When MgIn3Bi2 (I41/amd) is calculated with r2SCAN+rVV10, the R at λ = 450 nm is 71 %, the R at λ = 550 nm is 69 %, the R at λ = 633 nm is 70 % and the R at λ = 650 nm is 71 %.
When CaFeSn3 (I4mm) is calculated with DFT (r2SCAN), the R at λ = 450 nm is 58 %, the R at λ = 550 nm is 58 %, the R at λ = 633 nm is 57 % and the R at λ = 650 nm is 56 %.
When AlFeMnNi (F-43m) is calculated with DFT (r2SCAN), the R at λ = 450 nm is 52 %, the R at λ = 550 nm is 53 %, the R at λ = 633 nm is 54 % and the R at λ = 650 nm is 55 %.
When Bi2Pd5Pt (Pbam) is calculated with DFT (r2SCAN), the R at λ = 450 nm is 63 %, the R at λ = 550 nm is 65 %, the R at λ = 633 nm is 67 % and the R at λ = 650 nm is 66 %.